| Compound | Symmetry | System | Functional | Remark | Result |
|---|---|---|---|---|---|
| Na | P6₃/mmc, #194 | (0001) slab, 6.2-Å-thick slab | GGA-PBEsol | - | DOS within ~0.2 eV of EF 0.480 states/eV per atom |
| Ti₂TaNbSi₂Ge₂ | Pmm2, #25 | - | BLYP | doubtful: it includes the strain energy of another functional's geometry | enthalpy of formation -0.17 eV per atom |